{"formula": "Ni2Al3", "sg": "P-3m1", "case": "interstitial Ti next to a vacancy of Ni, in a hole beside the vacant site", "xc": "PBEsol", "remark": "not checked against measurements", "formation energy relative to that of Ti on Ni's site [eV]": -0.94, "formation energy relative to that of Ti's most stable site (extreme Ni-rich limit, where a native defect costs no energy) [eV]": 1.37, "formation energy relative to that of Ti's most stable site (extreme Al-rich limit, where a native defect costs no energy) [eV]": 0.46, "formation energy relative to that of Ti's most stable site (chemical potentials midway between their two extremes) [eV]": 0.91}
{"formula": "otherwise clean GaN(11-20)", "case": "reaction N2H4(g) + C2H5* → N2H3* + C2H6(g) (exchange with a surface group; the molecule's H atom bonds to the surface group's C atom, and the rest of the molecule stays on the surface) at a surface Ga atom, a neighbouring N bears H, 1.14 nm² cell", "xc": "r²SCAN+rVV10", "H-C distance at the transition state (a bond that the reaction forms) [Å]": 1.29, "N-H distance at the transition state (a bond that the reaction breaks) [Å]": 1.52, "Ga-C distance at the transition state (a bond that the reaction breaks) [Å]": 2.11, "lower bound on the transition state's imaginary frequency [cm-1]": 855}
{"formula": "Ti2AlC", "sg": "P63/mmc", "case": "Ge migration by the vacancy mechanism, on Al's site, paired with a vacancy of Al", "xc": "r2SCAN", "remark": "not checked against measurements; activation energies built on it missed their lab check", "migration barrier (within the (001) plane) [eV]": 0.93, "top of the highest hop in which the guest moves (above the lowest guest-vacancy pair) [eV]": 0.66}
{"formula": "Ir(111), with a quarter layer of O in fcc hollows (2×2)", "case": "O atom (bonded to C; one of 2 alike) of intact adsorbed CoCp(CO)2, coverage 0.98 per nm²", "xc": "RPBE ΔSCF on r²SCAN+rVV10 geometries", "remark": "not checked against measurements; at best metastable, as a reacted form is lower; a bond of the surface opens", "core-level O 1s binding-energy shift (relative to O bonded to C in gaseous CoCp(CO)2, after adding the adsorbate-free surface's work function) [eV]": -2.27}
{"formula": "Zn adatom on Rh(111)", "xc": "PBEsol", "distance to the nearest Rh atom (at its lowest site) [Å]": 2.49, "height above the clean surface's outermost atom (at its lowest site) [Å]": 1.93, "Bader charge (at its lowest site) [e]": 0.34, "magnitude of its Hirshfeld spin moment (at its lowest site) [μB]": 0.00, "energy in the hcp hollow less that in the fcc hollow [eV]": -0.014}
{"formula": "the gas-phase ligand exchange AlH(CH3)2 + GeH4 → AlH2(CH3) + GeH3CH3", "xc": "r²SCAN-D4//ωB97X-D3(BJ)", "remark": "not checked against measurements", "reaction enthalpy at 298 K [kJ/mol]": 19.8}
{"formula": "amorphous InGaZnO_x (In/Ga/Zn molar ratio 1/3/6)", "case": "O atom (bonded to 1 Ga and 3 Zn; 2.86 Å from the defect) at an O vacancy holding one H (charge -1; as H on metal; the missing O was bonded to 4 Zn; nearest metals Zn at 1.6 Å, Zn at 1.8 Å, Zn at 1.8 Å, Zn at 2.3 Å and Zn at 3.1 Å)", "xc": "LAK on r²SCAN geometries", "remark": "such values missed their lab check; a learned potential made the glass; metals trap two of the electrons, and in HSE06 such forms are almost never as stable as charge +1", "quadrupole coupling C_Q of ¹⁷O [MHz]": 2.52}
{"formula": "aqueous reaction with reactants SiF3(SiF3) and H2O2 and products SiF3(OSiF3) and H2O", "case": "undissociated species, c = 1 mol/L, pure H2O as implicit solvent only", "xc": "ωB97M-V/SMD//B3LYP-D4", "remark": "checked against only a few measurements", "Gibbs energy of reaction at 25 °C [kJ/mol]": -582.6, "electronic energy of reaction [kJ/mol]": -598.9}
{"formula": "lead-doped β-Ga2O3 (C2/m) at a doping level of 6.3×10²⁰ cm⁻³ (1.67% of the gallium sites)", "case": "periodic neutral impurity centers of C1h symmetry, 6 O in the first coordination shell, pristine r2SCAN lattice vectors, non-SOC calculation", "xc": "TASK on r²SCAN geometries", "remark": "not checked against measurements; another form is close in energy, and other methods may prefer it", "theoretical mean energy of the majority-spin impurity band in the gap (above the valence band edge) [eV]": 2.38, "theoretical bottom of the majority-spin impurity band in the gap (above the valence band edge) [eV]": 2.33, "theoretical top of the majority-spin impurity band in the gap (above the valence band edge) [eV]": 2.40, "filling of the majority-spin impurity band in the gap [%]": 100, "share on Pb of the majority-spin impurity band in the gap [%]": 39, "share on Pb's neighbors of the majority-spin impurity band in the gap [%]": 51}
{"formula": "zinc-blende gallium monoarsenide", "sg": "No. 216", "case": "substitutional boron on the gallium site paired with a missing arsenic atom, spin state with total moment 0 μB for defect charge +1 and 1 μB for defect charge 0, metastable form of the defect at charge 0", "xc": "HISS", "mass-weighted displacement ΔQ between the charge states (+1/0) [amu^½ Å]": 1.60, "largest displacement of an atom between the charge states (+1/0) [Å]": 0.19}
{"formula": "initially clean α-Al2O3(1-102) slab in which 0.8 oxygen atoms per nm² have each been exchanged for 2 F", "case": "reaction O(surface) + F2(g) → 2 F(surface) + 1/2 O2(g), in-plane supercell area: 1.22 nm2", "xc": "RPBE//r²SCAN+rVV10", "remark": "not checked against measurements", "mean reaction energy (from zero up to this coverage) [eV]": -4.84}
{"formula": "hexagonal titanium (Ti)", "sg": "No. 194", "xc": "RPBE on rescaled r²SCAN geometries", "bulk density of states at the Fermi level [states/(eV atom)]": 0.956}
{"formula": "amorphous SiO2 with 4.1 F atoms/nm²", "case": "C atom (bonded to 3 H and O; one of 4 alike) of intact adsorbed Hf(OMe)4, adsorption density 0.69 nm⁻²", "xc": "r²SCAN on r²SCAN+rVV10 geometries", "remark": "one small patch, and a learned potential made the glass; the surface is metastable, as it has a lower form; at best metastable, as a reacted form is lower", "Bader charge of C (ground state) [e]": 0.52, "Bader charge of C (with the core hole, counting its charge) [e]": -0.52, "adsorbate's gain of Bader electrons with the core hole (which overstates the charge transfer)": 0.06, "range of the initial-state C 1s shifts over the like atoms (highest less lowest) [eV]": 0.41}
{"formula": "transition state for the gas-phase protolysis reaction AlCl3 + PH3 → Al(PH2)Cl2 + HCl", "case": "along the singlet reaction coordinate", "xc": "ωB97X-D3(BJ)", "H-Cl distance (forming bond) [Å]": 1.45, "H-Cl Mayer bond order (forming bond)": 0.61}
{"formula": "a-In-Zn-O (cation ratio In:Zn = 2:1)", "case": "O atom (bonded to 3 In; 2.63 Å from the defect) at an O vacancy (charge 0; the missing O was bonded to 4 In; nearest metals In at 1.7 Å, In at 2.4 Å, In at 2.5 Å, In at 2.8 Å and Zn at 3.7 Å)", "xc": "HSE06 on r²SCAN geometries", "remark": "such values missed their lab check; a learned potential made the glass; includes a lasting rearrangement of the glass", "quadrupole coupling C_Q of ¹⁷O [MHz]": 5.18}
{"formula": "Cu diffusion along the coincidence interface of Ru(0001) with two sheets of graphene", "case": "matched at 13:16 surface cells, rotated by 13.9°, graphene strained by -1% and -1%", "xc": "rev-vdW-DF2", "remark": "the same calculation in r2SCAN missed its lab check; an idealized interface", "migration barrier of the pair of substitutional Cu and a vacancy on Ru sites (along [2-1-10]) [eV]": 2.07, "migration barrier of the pair of substitutional Cu and a vacancy on Ru sites (along [01-10]) [eV]": 2.07}
{"formula": "substitutional Sb on the S site in freestanding 1T-PtS2 monolayer", "xc": "HSE06", "remark": "a hybrid suits the metal reservoir poorly; not checked against measurements", "formation energy when neutral (from solid Sb and α-S) [eV]": 1.41}
{"formula": "elemental ruthenium (Ru)", "sg": "No. 194", "case": "ordered alloy with Li substituting for 1 of 16 Ru atoms, electrically neutral P-6m2 cell of Ru15Li, tensile test along [0001], fully relaxed apart from the imposed strain", "xc": "r2SCAN", "remark": "run without spin, though a magnetic state lies lower at the highest stress", "strain energy (at 15% tensile strain) [meV/atom]": 271.2, "strain energy (at 17.5% tensile strain) [meV/atom]": 332.3, "strain energy (at 20% tensile strain) [meV/atom]": 391.4}
{"formula": "otherwise hydrogen-terminated 4H-SiC(000-1) surface", "case": "reaction F* + H* → HF(g) (recombinative desorption) at two neighbouring top atoms (C-F and C-H), computational cell spanning 0.98 nm^2", "xc": "r²SCAN+rVV10", "F-H distance at the transition state (a bond that the reaction forms) [Å]": 1.26, "C-H distance at the transition state (a bond that the reaction breaks) [Å]": 1.30, "C-F distance at the transition state (a bond that the reaction breaks) [Å]": 2.83, "lower bound on the transition state's imaginary frequency [cm-1]": 1392}
{"formula": "a-In-Ga-O (cation ratio In:Ga = 1:1)", "case": "O atom (bonded to 1 In and 2 Ga; 2.86 Å from the defect) at an O vacancy (charge +2; the missing O was bonded to 3 In and 1 Ga; nearest metals In at 2.4 Å, In at 2.4 Å, Ga at 2.5 Å, In at 2.6 Å and Ga at 3.1 Å)", "xc": "r2SCAN", "remark": "such values missed their lab check; a learned potential made the glass; includes a lasting rearrangement of the glass", "quadrupole coupling C_Q of ¹⁷O [MHz]": 3.11, "field-gradient asymmetry η": 0.87}
{"formula": "glassy InGaZnO4", "case": "O atom (bonded to 3 In and 1 Zn; 2.70 Å from the defect) at an O vacancy with one H 2.7 Å away (charge -1; as H on metal; the missing O was bonded to 1 In and 3 Zn; the metals nearest to the vacant site are In at 1.4 Å, Zn at 2.2 Å, Zn at 2.4 Å, Zn at 3.0 Å and In at 3.2 Å)", "xc": "HSE06 on r²SCAN geometries", "remark": "such values missed their lab check; a learned potential made the glass; metals trap two of the electrons, and in HSE06 such forms are almost never as stable as charge +1; includes a lasting rearrangement of the glass", "quadrupole coupling C_Q of ¹⁷O [MHz]": 2.90}
{"formula": "gas-phase dissociative ionization e⁻ + ScH(NMe2)2 → Sc(NMe2)2 + H⁺ + 2 e⁻", "xc": "PBE0-D3(BJ)//ωB97X-D3(BJ)", "remark": "not checked against measurements", "thermochemical threshold energy at 0 K [eV]": 16.68}
{"formula": "amorphous In-Zn oxide (In:Zn = 5:1)", "case": "In atom (bonded to 5 O; 2.69 Å from the defect) at interstitial H (charge +1; as a hydroxyl; nearest metals Zn at 2.3 Å, Zn at 2.3 Å, In at 2.5 Å, In at 2.6 Å and In at 2.7 Å)", "xc": "LAK on r²SCAN geometries", "remark": "such values missed their lab check, which had only other elements; a learned potential made the glass", "quadrupole coupling C_Q of ¹¹⁵In [MHz]": -159}
{"formula": "added P atom in a-ZrB2", "case": "relaxation started from the biggest holes in the network, averaged over sites", "xc": "r2SCAN", "remark": "a learned potential made the glass", "Bader charge of P (at rest) [e]": -1.08, "Bader volume of P (at rest) [Å³]": 16.6, "magnetic moment of P (at rest) [μB]": 0, "distance from P to its nearest atom (at rest) [Å]": 1.99}
{"formula": "(10-11) surface of hexagonal (P-3m1) La2O3", "case": "chemical potential of water -1.5 eV, referenced to the energy of a free H2O molecule at 0 K, lowest-energy termination identified", "xc": "r²SCAN+rVV10", "remark": "this method missed its lab check", "surface energy [J/m²]": 1.01}
{"formula": "aqueous cleavage of the Si-Ge bond of Si(OH)-Ge at a corner of a ten-atom cage cut from silicon and capped with H, as on a (111) face, with Si elsewhere (a cluster model of SiGe) by HF", "case": "associative attack at 1 molar etchant, with 3 more water molecules included explicitly", "xc": "ωB97M-V/C-PCM//B3LYP-D4", "remark": "this method missed its lab check; no saddle was found, so a constrained structure stands in for it", "Gibbs energy of the second transition state relative to the separated reactants (Si-Ge breaks, 25 °C) [kJ/mol]": 74.9}
{"formula": "clean Ni(111)", "case": "ordered monolayer of the carboxylic acid C3H6O2 (R-COOH → RCOO* + ½ H2, R = ethyl)", "xc": "optB88-vdW on rev-vdW-DF2 geometries", "remark": "not checked against measurements; a small difference, which magnifies errors", "reaction energy per added molecule (on going from 3.85 to 4.81 per nm², negative if favourable) [eV]": -1.4, "reaction energy per added molecule (on going from 4.81 to 5.50 per nm², negative if favourable) [eV]": -0.5}
{"formula": "amorphous InGaZnO_x (In/Ga/Zn molar ratio 3/1/1)", "case": "In atom (neighbours O at 2.11, 2.12, 2.18, 2.19 and 2.45 Å; H at 1.85 Å; nearest metal Zn at 3.18 Å; 1.85 Å from the defect) at an O vacancy holding one H (charge -1; as H on metal; the missing O was bonded to 3 In and 1 Zn; nearest metals In at 2.0 Å, Zn at 2.2 Å, In at 2.3 Å, In at 2.3 Å and Ga at 3.0 Å)", "xc": "LAK ΔSCF on r²SCAN geometries", "remark": "not checked against measurements; a learned potential made the glass; it may ionize in a larger cell; metals trap two of the electrons, and in HSE06 such forms are almost never as stable as charge +1; includes a lasting rearrangement of the glass; without the cell's charged background, about 0.2 eV higher per unit of positive charge", "core-level In 3d binding-energy shift (relative to its element's mean in the defect-free film) [eV]": -0.26}
{"formula": "gaseous Se(tBu)2", "case": "name: bis(tert-butyl)selenium", "xc": "ωB97X-D3(BJ)", "Se-C distance (center to ligand) [Å]": 1.975, "C-Se-C angle [degrees]": 109}
{"formula": "glassy In2O3", "case": "In atom (bonded to 6 O; 2.68 Å from the defect) at interstitial H (charge +1; as a hydroxyl; nearest metals In at 2.7 Å, In at 2.7 Å, In at 2.7 Å, In at 3.2 Å and In at 3.8 Å)", "xc": "r2SCAN", "remark": "not checked against measurements; a learned potential made the glass; the structure isn't a minimum in HSE06; without the cell's charged background, about 0.2 eV higher per unit of positive charge; with the core hole its sign may differ", "initial-state In 1s binding-energy shift (relative to its element's mean in the defect-free film) [eV]": 0.05, "initial-state In 1s binding-energy shift (relative to the same atom without the defect) [eV]": 0.44}
{"formula": "SiO2 on 4H-SiC(1-100)", "case": "C atom (bonded to 1 C at 1.55 Å and 3 Si at 1.89 to 1.94 Å; bonded to the added C; 1.3 Å into the 4H-SiC from the interface) at C on Si's site (charge -1; spin moment 1 μB; 2.3 Å into the 4H-SiC from the interface) in a stack", "xc": "r²SCAN ΔSCF on HSE06 geometries", "remark": "atoms' shifts narrowly missed their lab check; one small model of the interface; the mean of any spin-split line", "core-level C 1s binding-energy shift (relative to the same atom without the defect) [eV]": 0.15}
{"formula": "germanium (Ge)", "sg": "No. 227", "case": "ordered alloy with In substituting for 1 of 16 Ge atoms, electrically neutral F-43m cell of Ge15In, tensile test along [111], fully relaxed apart from the imposed strain", "xc": "RPBE", "true tensile stress (at 1% tensile strain) [GPa]": 0.85, "true tensile stress (at 2.5% tensile strain) [GPa]": 2.16, "true tensile stress (at 5% tensile strain) [GPa]": 4.18, "true tensile stress (at 7.5% tensile strain) [GPa]": 6.02, "true tensile stress (at 10% tensile strain) [GPa]": 7.50, "true tensile stress (at 12.5% tensile strain) [GPa]": 8.72}